Computed values

| compound | symmetry | case | measured | functional | remark | result |
|---|---|---|---|---|---|---|
| Si2Se3O | C2 | - | - | PET-MAD-S 1.6 (machine-learned potential) | - | average lattice thermal conductivity at 300 K 5.631 W m⁻¹ K⁻¹; mean κ_lat of the monoisotopic crystal at T = 300 K 5.811 W m⁻¹ K⁻¹ |
| CsSrBiBr6 | P312 | - | - | GGA-PBEsol | - | compression modulus 9 GPa |
| CdO4Sn3 | Amm2, #38 | in the Sn3ZnO4 lattice | - | vdW-DF3-opt2 | - | density of states N(E) averaged over approximately EF ± 0.2 eV 0.049 states/eV per atom |
| AuPt5 | P4/mmm, #123 | (001) biaxial strain, ε = -2.4% | - | HSE06 | doubtful | strain energy 8.658 meV per atom |
| Au2InTi | Fm-3m, #225 | - | - | GGA-PBEsol | without LO-TO splitting | highest-frequency Γ mode without LO–TO splitting 149 1/cm |
| Ge2SSe3 | Cm | - | - | SevenNet-l3i5+D3(BJ) (machine-learned potential) | doubtful: it relaxed to a cell whose proportions differ from the given one's by over 8% | heat of formation -0.24 eV atom⁻¹ |
| AlNO2Zn2 | Cmc21, #36 | - | - | GGA-PBEsol | - | min. optical phonon freq. at Γ (imag. as negative) 111.6 1/cm; mean clamped-ion dielectric constant 4.576; average lattice thermal conductivity at 300 K 23.79 W m⁻¹ K⁻¹; mean κ_lat of the monoisotopic crystal at T = 300 K 25.04 W m⁻¹ K⁻¹; zero-frequency electronic refractive index (directional average) 2.139 |
| Cl6GaIn2Rb | R3, #146 | in the RbScIn2Cl6 lattice | - | GGA-PBEsol | without LO-TO splitting | highest-frequency Γ mode without LO–TO splitting 268 1/cm |
| CuLa2S5Sb | Ima2, #46 | - | - | PET-OMat-S (machine-learned potential) | without LO-TO splitting | highest-frequency Γ mode without LO–TO splitting 339 1/cm |
| HgMn3S3Te | Pmm2, #25 | - | - | r²SCAN | not the ground state | D_calc 4.836 g/cm³; average nearest-neighbor distance 2.501 Å; lattice parameter along the a axis 4.184 Å; b-axis length 4.209 Å; lattice parameter c 11.49 Å; average Mn-site bond length (4 nearest neighbors) 2.501 Å |
| MgRh3V2 | P4/mmm, #123 | - | - | r²SCAN | - | volume per atom 14.1 Å3/atom |
| Ba2Sr2In3GaAl4 | I4mm | - | - | r2SCAN+D3(BJ)+SOC | - | density of states N(E) averaged over approximately EF ± 0.4 eV 0.279 states/eV per atom |
| MgZnSSe | Pmm2 | -1% biaxial strain in the (001) plane | - | r²SCAN | - | strain energy 1.029 meV per atom; mean biaxial stress (tension positive) -0.701 GPa |
| Ga2LiPd | Fm-3m, #225 | - | - | SG4 | - | density of states N(E) averaged over approximately EF ± 0.2 eV 0.222 states/eV per atom; Fermi-surface average of vF 10.73 10⁵ m/s; orientationally averaged unscreened plasma frequency 7.087 eV; direction-averaged resistivity scaling figure of merit (ρ0λ) 11.36 10⁻¹⁶ Ω m² |
| Al2Co9Ga | Immm, #71 | - | - | r²SCAN | - | heat of formation -0.20 eV atom⁻¹ |
| Sr2Bi2O7 | Imma | -1% biaxial strain in the (010) plane | - | MACE-MPA-0 (machine-learned potential) | - | strain energy 1.658 meV per atom; mean biaxial stress (tension positive) -1.705 GPa |
| IrLu | P63/mmc, #194 | +1.2% axial strain in the [0001] direction | - | MACE-MPA-0 (machine-learned potential) | doubtful: it relaxed to a cell whose proportions differ from the given one's by over 8% | strain energy 1.075 meV per atom; uniaxial normal stress (compression negative) 1.317 GPa |
| B3N2P | Imm2 | -0.5% biaxial strain in the (100) plane | - | HSE06 | - | calculated minimum direct band gap 1.707 eV |
| GaAl6P7 | I-4m2 | - | - | GGA-PBEsol | - | compression modulus 87 GPa |
| AuNi2Pt3 | P4/mmm, #123 | at a pressure of 2.5 GPa | - | PBEsol+DMFT | - | calculated VBM–CBM gap 0.00 eV |
| MnNi5 | Cmmm, #65 | shear strain of +1.12% between the [100] and [010] directions | - | HISS | doubtful | strain energy -27.64 meV per atom; stress in shear -1.434 GPa |
| Y2PtN2 | I4/mmm | - | - | GGA-PBEsol | - | compression modulus 167 GPa |
| antiperovskite Co3NPd | - | - | - | GGA-PBEsol | - | net spin moment 0.99 μB per atom |
| ordered Ba0.75Ca0.25O | Cmmm, #65 | in the Sr3CaO4 lattice | - | TASK | - | calculated VBM–CBM gap 2.10 eV |
| Br6CdLi2Sn | R3, #146 | (10-10) biaxial strain, ε = +0.75% | - | EV93 | - | calculated minimum direct band gap 2.935 eV |
| BeO | P42/mnm, #136 | (100) biaxial strain, ε = +2.4% | unstrained BeO (bromellite, P63mc): highest zone-centre phonon 1097 cm⁻¹ (Raman) | GGA-PBEsol | without LO-TO splitting | highest-frequency Γ mode without LO–TO splitting 933 1/cm |
| V | P6/mmm, #191 | - | - | GGA-PBEsol | without LO-TO splitting | highest-frequency Γ mode without LO–TO splitting 268 1/cm |
| NbW3 | P42/mmc, #131 | - | - | PET-MAD-S 1.6 (machine-learned potential) | - | volume per atom 16.6 Å3/atom |
| LuInO3 | Imma | - | - | LAK | doubtful: it includes the strain energy of another functional's geometry | heat of formation -2.79 eV atom⁻¹ |
| Ga3PtTa2 | R-3m, #166 | in the Ta2PtCu3 lattice | - | HSE06 | - | min. optical phonon freq. at Γ (imag. as negative) 56.37 1/cm |
| B2CaGa2O7 | R32, #155 | - | - | SevenNet-l3i5 (machine-learned potential) | - | min. optical phonon freq. at Γ (imag. as negative) -48.97 1/cm |
| ScInPbCl6 | P312 | - | - | PET-OMat-S (machine-learned potential) | - | volume per atom 33.3 Å3/atom |